Simulation summary

formula  system  functional  remark  nearest-neighbor Au-Al distance (charge state +1) [Å]  nearest-neighbor Au-Al distance (charge state 0) [Å]  nearest-neighbor Au-Al distance (charge state -1) [Å]
aluminium arsenide (AlAs)  Auᵢ center  r2SCAN  this charge state isn't settled  2.50  2.47  2.47